Relaxed structures from a DFT study of B on O's site in Ta2O5 (C2/c)

They can include metastable forms and reference structures, such as a clean host or a free molecule. Learned potentials proposed many of the starting structures, and made any amorphous part.

A periodic cell (BO49Ta20, charge +1), relaxed in DD-RSH-CAM with forces of up to 0.35 eV/Å left:
70
Lattice="6.4114 -7.3006 0.0282 -7.7548 -2.4335 5.341 -5.068 -7.3006 -5.3974" pbc="T T T"
Ta -0.778 -13.402 -4.17
O -5.412 -6.771 -4.083
Ta -3.618 -10.993 -3.912
Ta -3.648 -6.116 -3.941
O -1.782 -14.935 -3.371
O -1.729 -10.067 -3.372
O -4.243 -9.501 -2.819
O 2.081 -12.007 -2.658
O -7.237 -10.001 -2.661
O -0.76 -12.387 -2.629
O -0.791 -7.487 -2.616
O 3.127 -9.398 -2.064
O -3.243 -11.855 -2.044
O -3.251 -7.002 -2.023
O 0.432 -9.803 -1.815
Ta -1.14 -10.816 -1.548
Ta -7.818 -8.529 -1.496
O -6.023 -12.719 -1.36
O -6.035 -7.876 -1.394
Ta -1.491 -6.087 -1.402
Ta -4.206 -13.336 -1.267
Ta -4.257 -8.55 -1.269
O 0.307 -5.436 -1.305
Ta 1.976 -10.858 -1.248
Ta 2.057 -6.134 -1.184
O -2.403 -14.254 -0.681
O -8.841 -11.833 -0.712
O -2.339 -9.451 -0.654
O 3.954 -6.989 -0.649
O -2.583 -4.598 -0.649
O -4.849 -9.975 -0.123
O 1.465 -7.596 -0.073
B -6.116 -4.75 -0.097
O 1.507 -2.708 -0.06
O -4.901 -14.794 -0.041
O -7.869 -14.356 0.051
O -1.045 -12.027 0.099
O -7.874 -9.461 0.059
O -1.451 -7.057 0.132
O -1.545 -2.236 0.06
O -3.792 -12.451 0.636
O -10.352 -10.059 0.642
O -3.966 -7.578 0.624
O -4.067 -2.839 0.621
O 2.455 -5.23 0.681
O -6.685 -11.568 1.153
Ta -8.49 -10.938 1.22
Ta -2.081 -8.55 1.245
Ta -2.139 -3.712 1.203
Ta -8.583 -6.186 1.263
O -0.349 -4.322 1.338
Ta -4.95 -10.939 1.446
O -0.321 -9.223 1.364
O -6.751 -6.853 1.374
Ta 1.454 -8.541 1.515
Ta -4.99 -6.248 1.593
O -3.096 -10.049 2.023
O -9.562 -7.616 2.022
O -3.177 -5.225 1.996
O -5.607 -9.472 2.553
O 0.797 -7.072 2.617
O -5.632 -4.65 2.594
O -8.522 -5.117 2.728
O -2.162 -7.534 2.771
O -4.618 -2.12 3.343
O -4.68 -6.981 3.388
Ta -2.786 -10.95 3.916
Ta -2.719 -6.046 3.933
O -7.418 -3.018 4.037
Ta -5.625 -3.675 4.136

A periodic cell (BO49Ta20, charge -1, net moment 2 μB), relaxed in DD-RSH-CAM with forces of up to 0.40 eV/Å left:
70
Lattice="6.4114 -7.3006 0.0282 -7.7548 -2.4335 5.341 -5.068 -7.3006 -5.3974" pbc="T T T"
Ta -0.777 -13.417 -4.198
O -5.42 -6.787 -4.085
Ta -3.597 -10.98 -3.905
Ta -3.67 -6.07 -3.89
O -1.775 -14.927 -3.366
O -1.726 -10.068 -3.371
O -4.227 -9.506 -2.792
O -0.78 -12.392 -2.662
O 2.092 -12.017 -2.67
O -7.205 -9.98 -2.644
O -0.774 -7.516 -2.607
O 3.167 -9.391 -2.067
O -3.257 -11.862 -2.042
O -3.243 -7.018 -2.01
O 0.437 -9.864 -1.742
Ta -1.15 -10.851 -1.54
Ta -7.838 -8.521 -1.493
O -6.056 -12.74 -1.372
O -6.042 -7.88 -1.38
Ta -1.483 -6.09 -1.403
Ta 2.099 -6.05 -1.26
O 0.312 -5.423 -1.328
Ta -4.252 -13.33 -1.246
Ta -4.274 -8.563 -1.215
Ta 1.86 -11.027 -1.074
O -2.421 -14.271 -0.677
O -8.846 -11.835 -0.708
O -2.335 -9.47 -0.66
O 3.953 -6.983 -0.665
O -2.539 -4.609 -0.619
O -4.857 -9.993 -0.095
O 1.482 -7.532 -0.068
B -6.179 -4.803 -0.117
O 1.501 -2.687 -0.051
O -4.913 -14.811 -0.045
O -7.861 -14.358 0.049
O -1.142 -12.051 0.083
O -7.866 -9.461 0.061
O -1.414 -7.065 0.124
O -1.498 -2.21 0.073
O -3.843 -12.468 0.63
O -10.347 -10.06 0.646
O -3.914 -7.597 0.604
O 2.463 -5.206 0.669
O -4.01 -2.778 0.655
O -6.713 -11.587 1.18
Ta -8.516 -10.93 1.208
Ta -2.108 -8.545 1.234
Ta -2.102 -3.678 1.211
O -0.318 -9.207 1.339
Ta -8.527 -6.228 1.258
O -0.324 -4.315 1.344
O -6.787 -6.846 1.363
Ta -4.956 -6.032 1.399
Ta -4.962 -11.009 1.481
Ta 1.444 -8.5 1.473
O -3.097 -10.05 2.007
O -9.556 -7.651 2.025
O -3.109 -5.174 2.005
O -5.616 -9.486 2.551
O 0.802 -7.065 2.63
O -5.595 -4.628 2.607
O -8.505 -5.127 2.726
O -2.139 -7.54 2.761
O -4.627 -6.979 3.372
O -4.612 -2.104 3.357
Ta -2.827 -10.991 3.877
Ta -2.79 -6.067 3.907
O -1.017 -10.318 4.029
Ta -5.649 -3.633 4.144

A periodic cell (BO49Ta20, charge -2, net moment 1 μB), relaxed in DD-RSH-CAM with forces of up to 0.57 eV/Å left:
70
Lattice="6.4114 -7.3006 0.0282 -7.7548 -2.4335 5.341 -5.068 -7.3006 -5.3974" pbc="T T T"
Ta -0.778 -13.431 -4.214
O -5.431 -6.816 -4.114
Ta -3.593 -10.985 -3.899
Ta -3.699 -6.043 -3.872
O -1.779 -14.934 -3.375
O -1.73 -10.078 -3.376
O -4.225 -9.512 -2.789
O -0.803 -12.408 -2.688
O 2.078 -12.04 -2.7
O -7.208 -9.99 -2.645
O -0.77 -7.527 -2.604
O 3.188 -9.369 -2.091
O -3.263 -11.873 -2.04
O -3.241 -7.025 -2.023
O 0.447 -9.921 -1.759
Ta -1.152 -10.893 -1.522
Ta -7.853 -8.532 -1.495
O -6.071 -12.747 -1.386
O -6.052 -7.903 -1.397
Ta -1.489 -6.088 -1.418
Ta 2.095 -6.045 -1.276
O 0.305 -5.416 -1.346
Ta -4.273 -13.35 -1.247
Ta -4.281 -8.562 -1.21
Ta 1.792 -11.089 -1.002
O -2.437 -14.29 -0.684
O -8.847 -11.843 -0.714
O -2.328 -9.475 -0.666
O 3.94 -6.986 -0.682
O -2.551 -4.62 -0.619
O -4.922 -14.82 -0.066
O -4.856 -9.996 -0.098
O 1.473 -7.53 -0.084
B -6.195 -4.797 -0.114
O -7.865 -14.366 0.035
O 1.494 -2.69 -0.045
O -1.203 -12.082 0.083
O -7.864 -9.468 0.059
O -1.405 -7.06 0.108
O -1.491 -2.21 0.063
O -3.862 -12.479 0.627
O -10.335 -10.078 0.645
O -3.899 -7.601 0.585
O 2.453 -5.21 0.655
O -3.992 -2.752 0.672
O -6.724 -11.589 1.168
Ta -8.543 -10.936 1.208
Ta -2.12 -8.541 1.212
Ta -8.525 -6.225 1.246
Ta -2.105 -3.672 1.201
O -0.321 -9.196 1.332
O -6.783 -6.837 1.344
Ta -4.974 -5.971 1.331
O -0.326 -4.312 1.34
Ta -4.977 -11.021 1.481
Ta 1.442 -8.502 1.458
O -3.093 -10.047 1.993
O -9.554 -7.661 2.012
O -3.115 -5.166 1.992
O -5.628 -9.484 2.537
O 0.801 -7.062 2.616
O -5.606 -4.632 2.627
O -2.141 -7.537 2.745
O -8.505 -5.139 2.729
O -4.624 -6.987 3.367
O -4.617 -2.102 3.356
Ta -2.837 -10.997 3.859
Ta -2.813 -6.075 3.891
O -1.024 -10.314 4.014
Ta -5.662 -3.631 4.149

A periodic cell (BO49Ta20, charge -3), relaxed in DD-RSH-CAM with forces of up to 0.23 eV/Å left:
70
Lattice="6.4114 -7.3006 0.0282 -7.7548 -2.4335 5.341 -5.068 -7.3006 -5.3974" pbc="T T T"
Ta -0.769 -13.419 -4.211
O -5.425 -6.823 -4.096
Ta -3.598 -10.974 -3.886
Ta -3.694 -6.044 -3.853
O -1.781 -14.919 -3.369
O -1.71 -10.075 -3.368
O -4.204 -9.499 -2.783
O -0.799 -12.409 -2.677
O 2.07 -12.054 -2.671
O -7.196 -9.964 -2.656
O -0.742 -7.523 -2.607
O 3.228 -9.331 -2.1
O -3.287 -11.877 -2.045
O -3.214 -7.031 -2.025
O 0.448 -9.933 -1.637
Ta -1.139 -10.9 -1.503
Ta -7.852 -8.522 -1.494
O -6.07 -12.753 -1.374
O -6.048 -7.894 -1.4
Ta -1.467 -6.082 -1.42
O 0.323 -5.4 -1.351
Ta 2.112 -6.032 -1.272
Ta -4.285 -13.345 -1.234
Ta -4.28 -8.549 -1.191
Ta 1.812 -11.183 -0.922
O -2.442 -14.295 -0.676
O -8.837 -11.841 -0.706
O -2.328 -9.465 -0.658
O 3.951 -6.975 -0.67
O -2.489 -4.603 -0.643
O -4.86 -9.987 -0.094
O 1.474 -7.506 -0.077
B -6.261 -4.845 -0.058
O -4.924 -14.827 -0.05
O -7.846 -9.478 0.048
O 1.502 -2.686 -0.044
O -7.841 -14.361 0.06
O -1.283 -12.058 0.094
O -1.379 -7.044 0.115
O -1.47 -2.191 0.067
O -3.895 -12.477 0.632
O -3.875 -7.595 0.567
O -10.322 -10.074 0.651
O 2.457 -5.198 0.672
O -3.971 -2.721 0.666
O -6.723 -11.594 1.205
Ta -8.541 -10.937 1.209
Ta -2.119 -8.53 1.2
Ta -4.978 -5.879 1.243
Ta -2.124 -3.667 1.201
O -0.316 -9.184 1.333
O -6.805 -6.856 1.322
Ta -8.511 -6.229 1.253
O -0.326 -4.29 1.339
Ta -4.97 -11.021 1.493
Ta 1.442 -8.489 1.455
O -3.076 -10.035 1.988
O -9.559 -7.665 2.012
O -3.052 -5.153 2.032
O -5.613 -9.466 2.539
O 0.795 -7.066 2.628
O -5.584 -4.606 2.618
O -8.483 -5.136 2.743
O -2.131 -7.545 2.755
O -4.599 -6.986 3.421
O -4.605 -2.096 3.359
Ta -2.814 -10.995 3.862
Ta -2.83 -6.094 3.884
O -0.999 -10.297 4.017
Ta -5.647 -3.634 4.148

A periodic cell (BO49Ta20, net moment 1 μB), relaxed in DD-RSH-CAM with forces of up to 0.42 eV/Å left:
70
Lattice="6.4114 -7.3006 0.0282 -7.7548 -2.4335 5.341 -5.068 -7.3006 -5.3974" pbc="T T T"
Ta -0.771 -13.405 -4.184
O -5.41 -6.776 -4.068
Ta -3.601 -10.991 -3.917
Ta -3.64 -6.117 -3.926
O -1.778 -14.928 -3.362
O -1.722 -10.067 -3.371
O -4.235 -9.501 -2.812
O -7.213 -9.976 -2.651
O -0.763 -12.392 -2.634
O 2.072 -12.017 -2.631
O -0.787 -7.494 -2.617
O 3.119 -9.404 -2.053
O -3.246 -11.854 -2.04
O -3.251 -7.014 -2.013
O 0.431 -9.803 -1.771
Ta -1.137 -10.831 -1.546
Ta -7.826 -8.516 -1.492
O -6.041 -12.736 -1.363
O -6.037 -7.867 -1.379
Ta -1.485 -6.084 -1.401
Ta -4.231 -13.321 -1.25
Ta -4.263 -8.557 -1.252
O 0.307 -5.431 -1.306
Ta 1.958 -10.888 -1.206
Ta 2.085 -6.082 -1.234
O -2.417 -14.258 -0.671
O -8.845 -11.834 -0.71
O -2.344 -9.467 -0.657
O 3.958 -6.985 -0.651
O -2.564 -4.597 -0.634
O -4.868 -9.976 -0.114
O 1.484 -7.557 -0.062
B -6.142 -4.805 -0.123
O 1.51 -2.7 -0.062
O -4.909 -14.802 -0.031
O -7.856 -14.355 0.065
O -1.073 -12.042 0.098
O -7.873 -9.462 0.06
O -1.433 -7.068 0.127
O -1.528 -2.223 0.063
O -3.843 -12.449 0.63
O -10.355 -10.06 0.642
O -3.93 -7.585 0.61
O -4.05 -2.819 0.636
O 2.463 -5.217 0.686
O -6.697 -11.58 1.165
Ta -8.494 -10.935 1.213
Ta -2.085 -8.554 1.24
Ta -2.119 -3.698 1.221
Ta -8.543 -6.226 1.268
O -0.33 -4.314 1.341
Ta -4.948 -10.973 1.445
O -0.316 -9.22 1.351
O -6.825 -6.862 1.411
Ta 1.453 -8.51 1.495
Ta -4.952 -6.167 1.494
O -3.106 -10.049 2.015
O -9.591 -7.64 2.038
O -3.104 -5.195 2.02
O -5.614 -9.485 2.554
O 0.797 -7.073 2.634
O -5.614 -4.635 2.573
O -8.534 -5.107 2.728
O -2.147 -7.548 2.769
O -4.635 -6.986 3.413
O -4.611 -2.117 3.352
Ta -2.789 -10.968 3.899
Ta -2.76 -6.065 3.919
O -1.003 -10.317 4.052
Ta -5.625 -3.665 4.12

A periodic cell (BO49Ta20, charge -1), relaxed in DD-RSH-CAM with forces of up to 0.46 eV/Å left:
70
Lattice="6.4114 -7.3006 0.0282 -7.7548 -2.4335 5.341 -5.068 -7.3006 -5.3974" pbc="T T T"
Ta -0.775 -13.426 -4.196
O -5.422 -6.802 -4.113
Ta -3.597 -10.988 -3.892
Ta -3.69 -6.039 -3.885
O -1.771 -14.934 -3.368
O -1.73 -10.073 -3.365
O -4.231 -9.511 -2.78
O -0.791 -12.398 -2.678
O 2.106 -12.005 -2.73
O -7.221 -10.01 -2.638
O -0.782 -7.515 -2.595
O 3.176 -9.377 -2.077
O -3.241 -11.861 -2.028
O -3.25 -7.01 -2.017
O 0.449 -9.878 -1.789
Ta -1.137 -10.878 -1.517
Ta -7.847 -8.537 -1.485
O -6.051 -12.731 -1.375
O -6.046 -7.908 -1.393
Ta -1.495 -6.091 -1.41
O 0.299 -5.413 -1.333
Ta -4.243 -13.348 -1.25
Ta -4.273 -8.559 -1.218
Ta 2.077 -6.059 -1.247
Ta 1.83 -11.003 -1.076
O -2.412 -14.274 -0.676
O -8.842 -11.84 -0.709
O 3.941 -6.987 -0.667
O -2.318 -9.466 -0.647
O -2.607 -4.632 -0.608
B -6.118 -4.773 -0.151
O -4.902 -14.811 -0.073
O -4.838 -9.981 -0.083
O 1.47 -7.54 -0.08
O -7.868 -14.365 0.034
O 1.498 -2.688 -0.032
O -1.105 -12.078 0.097
O -7.86 -9.459 0.073
O -1.414 -7.059 0.118
O -1.494 -2.229 0.066
O -3.812 -12.468 0.639
O -3.911 -7.569 0.617
O -10.33 -10.073 0.65
O 2.455 -5.21 0.659
O -3.987 -2.747 0.669
O -6.713 -11.577 1.162
Ta -8.537 -10.935 1.219
Ta -2.091 -8.549 1.234
Ta -2.116 -3.675 1.202
Ta -8.541 -6.189 1.255
O -0.334 -4.313 1.346
O -0.31 -9.201 1.357
O -6.727 -6.809 1.39
Ta -4.974 -6.072 1.437
Ta -4.974 -10.998 1.488
Ta 1.46 -8.507 1.474
O -3.089 -10.041 2.015
O -9.528 -7.636 2.014
O -3.169 -5.193 1.983
O -5.629 -9.483 2.55
O 0.814 -7.049 2.615
O -5.621 -4.65 2.643
O -8.506 -5.13 2.734
O -2.136 -7.524 2.754
O -4.641 -6.99 3.344
O -4.616 -2.1 3.363
Ta -2.833 -10.976 3.884
Ta -2.772 -6.058 3.914
O -1.024 -10.316 4.033
Ta -5.656 -3.635 4.16

A periodic cell (BO49Ta20, charge -1), relaxed in DD-RSH-CAM with forces of up to 0.35 eV/Å left:
70
Lattice="6.4114 -7.3006 0.0282 -7.7548 -2.4335 5.341 -5.068 -7.3006 -5.3974" pbc="T T T"
Ta -0.771 -13.418 -4.202
O -5.421 -6.809 -4.104
Ta -3.598 -10.986 -3.904
Ta -3.69 -6.044 -3.876
O -1.776 -14.928 -3.373
O -1.719 -10.07 -3.369
O -4.226 -9.505 -2.799
O -0.794 -12.407 -2.667
O 2.076 -12.018 -2.703
O -7.201 -9.977 -2.64
O -0.788 -7.51 -2.605
O 3.171 -9.378 -2.081
O -3.245 -11.856 -2.04
O -3.252 -7.02 -2.017
O 0.44 -9.857 -1.768
Ta -1.155 -10.86 -1.539
Ta -7.839 -8.519 -1.49
O -6.04 -12.733 -1.361
O -6.036 -7.874 -1.388
Ta -1.503 -6.093 -1.4
O 0.298 -5.424 -1.324
Ta -4.239 -13.34 -1.241
Ta -4.278 -8.57 -1.227
Ta 2.075 -6.063 -1.248
Ta 1.85 -10.994 -1.078
O -2.42 -14.268 -0.683
O -8.842 -11.838 -0.714
O -2.319 -9.476 -0.652
O 3.947 -6.987 -0.668
O -2.58 -4.619 -0.614
O -4.901 -14.812 -0.056
O -4.85 -9.985 -0.098
O 1.478 -7.542 -0.077
B -6.176 -4.78 -0.13
O 1.506 -2.692 -0.054
O -7.853 -14.362 0.05
O -1.121 -12.069 0.091
O -7.85 -9.45 0.065
O -1.415 -7.067 0.125
O -1.503 -2.222 0.063
O -3.832 -12.462 0.633
O -10.33 -10.071 0.632
O -3.912 -7.582 0.604
O 2.455 -5.209 0.661
O -4.009 -2.773 0.676
O -6.721 -11.577 1.153
Ta -8.544 -10.915 1.203
Ta -2.087 -8.555 1.242
Ta -2.114 -3.678 1.218
O -0.307 -9.212 1.347
Ta -8.536 -6.22 1.266
O -0.325 -4.308 1.34
O -6.8 -6.832 1.38
Ta -4.981 -11.004 1.48
Ta 1.457 -8.497 1.48
Ta -4.945 -6.112 1.467
O -3.098 -10.039 2.01
O -9.559 -7.652 2.032
O -3.081 -5.183 2.026
O -5.627 -9.485 2.548
O 0.803 -7.054 2.62
O -5.595 -4.627 2.593
O -8.504 -5.118 2.728
O -2.131 -7.541 2.764
O -4.627 -6.989 3.382
O -4.608 -2.097 3.362
Ta -2.828 -10.985 3.88
Ta -2.765 -6.058 3.914
O -1.012 -10.316 4.027
Ta -5.654 -3.641 4.14
